| Formula | System | Functional | Workfunction [eV] |
|---|---|---|---|
| TaS<sub>2</sub> | 2D form, parallel-stacked bilayer with S directly above non-interfacial S | rev-vdW-DF2 | 5.30 |